Computed values

## PtMo2Te3Se3 (No. 146)
DFT (LDA) results
mean density of states in a window of roughly ±0.2 eV centred on EF: 0.767 states/eV per atom

## PdPbI6 (No. 166), +0.75% equibiaxial strain in (0001)
hybrid DFT (HSE06) results
remark: doubtful: the k-mesh, or the interpolation on it, may be too coarse
mean density of states in a window of roughly ±0.2 eV centred on EF: 0.131 states/eV per atom

## PtCu6 (No. 69)
DFT-PBEsol results
mean density of states in a window of roughly ±0.2 eV centred on EF: 0.323 states/eV per atom

## Ta3MnFe2 (No. 123)
optB88-vdW results
remark: doubtful
mean density of states in a window of roughly ±0.2 eV centred on EF: 0.635 states/eV per atom
maximum local spin moment: 1.065 μB

## CaNiSi2 (No. 194)
DFT (LDA) results
mean density of states in a window of roughly ±0.2 eV centred on EF: 0.317 states/eV per atom

## oxygen (No. 139), under 6 GPa pressure
rev-vdW-DF2 results
mean density of states in a window of roughly ±0.2 eV centred on EF: 0.365 states/eV per atom
average band velocity magnitude at EF: 5.840 10⁵ m/s

## uranium antimonide (No. 225)
DFT (LDA) results
mean density of states in a window of roughly ±0.2 eV centred on EF: 4.226 states/eV per atom
average band velocity magnitude at EF: 0.842 10⁵ m/s
spin polarisation in the vicinity of the Fermi level: 84.71 %
maximum local spin moment: 2.203 μB
expt.: ordered moment = 2.82 μB (for U, antiferromagnetic)

## Co4ZnSi3 (R3), -1.6% biaxial strain in the (0001) plane
DFT-PBEsol results
mean density of states in a window of roughly ±0.2 eV centred on EF: 0.723 states/eV per atom
spin polarisation in the vicinity of the Fermi level: -10.97 %
maximum local spin moment: 0.354 μB
strain energy per atom: 7.306 meV atom⁻¹
avg. in-plane stress (+ = tension): -6.412 GPa

## Ta2Ru5 (No. 166)
GAM results
mean density of states in a window of roughly ±0.2 eV centred on EF: 1.221 states/eV per atom

## MnFe6Co (No. 123), uniaxially strained by +1.5% along [001], zero transverse strain
DFT-PBEsol results
mean density of states in a window of roughly ±0.2 eV centred on EF: 1.004 states/eV per atom
spin polarisation in the vicinity of the Fermi level: 34.02 %
maximum local spin moment: 2.294 μB
strain energy per atom: 2.110 meV atom⁻¹
stress along the uniaxial loading direction (positive for tension): 4.308 GPa

## Hf5MoCo4 (No. 123), [100]–[001] shear strain: +3%
DFT (r2SCAN) results
mean density of states in a window of roughly ±0.2 eV centred on EF: 0.574 states/eV per atom
spin polarisation in the vicinity of the Fermi level: 31.18 %
maximum local spin moment: 1.413 μB
strain energy per atom: 3.475 meV atom⁻¹
τ_shear: 2.234 GPa

## TaNbV2Se6 (No. 146)
hybrid DFT (HSE06) results
mean density of states in a window of roughly ±0.2 eV centred on EF: 0.221 states/eV per atom
spin polarisation in the vicinity of the Fermi level: -98.81 %
maximum local spin moment: 2.283 μB

## Ta5Cr4 (I4/mmm), -3% biaxial strain in the (110) plane
DFT (r2SCAN) results
mean density of states in a window of roughly ±0.2 eV centred on EF: 0.750 states/eV per atom
avg. in-plane stress (+ = tension): -10.81 GPa

## Ba2Mg4AlSn3 (No. 115)
MGGAC results
mean density of states in a window of roughly ±0.2 eV centred on EF: 0.319 states/eV per atom

## TaZnCd2In3 (No. 12)
optB86b-vdW results
mean density of states in a window of roughly ±0.2 eV centred on EF: 0.277 states/eV per atom

## Nb5Pb (No. 65)
hybrid DFT (HSE06) results
mean density of states in a window of roughly ±0.2 eV centred on EF: 0.624 states/eV per atom
VRH shear modulus G: 59.57 GPa
VRH Young's modulus: 160.1 GPa
Poisson's ratio from the Hill-averaged bulk and shear moduli: 0.344
longitudinal acoustic velocity (polycrystalline average): 5.012 km s⁻¹
S-wave velocity of the polycrystalline material: 2.444 km s⁻¹

## ordered Hf0.25Ti0.75Si (No. 47), uniaxially strained by -3% along [100], zero transverse strain
DFT-PBEsol results
remark: doubtful: the differences between the cells may be largely numerical noise or rounding
mean density of states in a window of roughly ±0.2 eV centred on EF: 0.562 states/eV per atom

## TlAs2 (No. 191)
DFT (LDA) results
mean density of states in a window of roughly ±0.2 eV centred on EF: 0.435 states/eV per atom
average band velocity magnitude at EF: 10.34 10⁵ m/s
C11: 57.86 GPa
C12: 87.86 GPa
C13: 58.36 GPa
C33: 88.19 GPa

## PdAl2 (Fm-3m), -0.5% biaxial strain in the (110) plane
r2SCAN-L results
mean density of states in a window of roughly ±0.2 eV centred on EF: 0.390 states/eV per atom
average band velocity magnitude at EF: 10.47 10⁵ m/s
strain energy per atom: 0.322 meV atom⁻¹
avg. in-plane stress (+ = tension): -0.625 GPa

## Nb5Se4 (No. 87), uniaxially strained by +1.5% along [100], zero transverse strain
GFN1-xTB (tight binding) results
mean density of states in a window of roughly ±0.2 eV centred on EF: 1.549 states/eV per atom

## ordered ScP0.5Sb0.5 (No. 194)
HISS+SOC results
mean density of states in a window of roughly ±0.2 eV centred on EF: 0.136 states/eV per atom

## Nb2Ti3Cu4 (No. 164)
vdW-DF-cx results
mean density of states in a window of roughly ±0.2 eV centred on EF: 1.396 states/eV per atom

## YAu4Cu2 (I4/mmm)
DFT-PBEsol results
mean density of states in a window of roughly ±0.2 eV centred on EF: 0.527 states/eV per atom

## Rh4NiCu5 (No. 156)
HISS results
mean density of states in a window of roughly ±0.2 eV centred on EF: 0.275 states/eV per atom
spin polarisation in the vicinity of the Fermi level: -9.69 %
maximum local spin moment: 1.391 μB